First-principles data

Cr2ZrTe4 in #11 (temperature: 800) was studied in self-consistent phonons (a learned potential corrected by r2SCAN+rVV10, on DFT's structure as the potential relaxed it when warm), where its dynamical stabilization temperature (SCPH, r2SCAN-corrected potential) equals 0.0 K and its anharmonicity measure σ^A at 800 K without zero-point motion (SCPH, r2SCAN-corrected potential) equals 0.36.